product complex of the gas-phase ligand exchange Mo((CH3)3CN)2(N(CH3)2)2 + BH3 → MoH((CH3)3CN)2(N(CH3)2) + BH2N(CH3)2, S = 0
functional: ωB97X-D3(BJ)
B-N internuclear distance for the bond formed in going from reactants to products: 1.58 Å
B-N MBO (bond formed on reaction): 0.75